Li-Y-Mg compound LiYMg8 (space group P3m1, no. 156) by r²SCAN -> highest Γ-point phonon frequency without LO–TO splitting 296 cm^-1, minimum optical vibrational frequency 32 cm^-1, vibrational frequency of yttrium moving in phase with its own copies 65 cm^-1
indium molybdenum selenide InMo2Se4 (space group R-3m, no. 166) by r²SCAN -> highest Γ-point phonon frequency without LO–TO splitting 330 cm^-1